When Zn2Hg2CdTe5 (space group No. 44) (ε = +2.25% along [100], all other strain components zero) is calculated with r2SCAN, the energy relative to the unstrained cell is 3.495 meV/atom and the uniaxial stress, positive in tension is 1.508 GPa.